According to HSE (32% exact exchange) with Kumagai-Oba charge correction, S in Al43In5N48 has an ε(+/−) depth of 0.328 eV and an optical ionisation energy (E_opt) of 1.35 eV.
At the r²SCAN level, SmCoGe2 (Cmcm, no. 63) shows a volumetric mass density of 8.18 g/cm3, an energy above the lowest-energy combination of other phases of -12 meV/atom and a total DOS at the Fermi energy of 0.44 per eV per atom.
At the VASP (PBEsol, Makov-Payne) level, threefold-coordinated oxygen vacancy adjacent to two Ti atoms in ZrO2 at Δμ(O) = −4 eV shows an energy depth of the first captured electron of 1.09 eV, a structural relaxation energy associated with the first electron of 0.639 eV, a first-electron optical trap depth of 1.73 eV, an effective electron correlation energy U of 0.479 eV and a binding energy (BE) of 0.918 eV.
At the r2SCAN+rVV10 level, the Ca3AuN(1 1 0) surface (Pm-3m, no. 221) shows a surface energy per unit area of 0.91 J/m².
At the RPBE level, the Sr2Sb(1 0 1) surface (I4/mmm, no. 139) shows a DFT-RPBE adsorption energy E_ad of molecularly adsorbed NH3 of -0.60 eV.
At the r²SCAN level, YCuSe2 (P3m1, no. 156) shows a formation energy from the elements of -1.42 eV per atom.
At the VASP (PBEsol) level, Na-doped Cu2O (10^18 cm⁻³) grown at 1100 °C with an anion share of 0.4 shows an acceptor ionization energy of 0.145 eV.
At the HSE level, Rb3LuI6 (P2_1/c, no. 14) shows a computed band gap of 4.84 eV.
According to r2SCAN+rVV10, ZrNF (P4/nmm, no. 129) has a net magnetization of 0.00 μB per atom.
According to r2SCAN+rVV10, NaZn3AlS5 (Pmn2_1, no. 31) has an atomic volume of 20.2 Å³/atom.
At the B3LYP-D3(BJ) level, titanium tetrakis(dimethylamide) at a temperature of 180 °C shows an energy change for the reaction on oxide of -1.09 eV.
According to r²SCAN, Ra2Pd2PtTl (Cm, no. 8) has a net magnetization of 0.00 μB per atom.